formula & space group & theory & result \\
\hline
Sc15Ta16SbO64 & C2 & r2SCAN & density 6.95 g/cm³; energy above competing phases 12 meV/atom; cohesive energy 7.28 eV/atom \\
InAcCa(10-12) surface & P6_3/mmc & r2SCAN & surface energy 0.85 J/m2 \\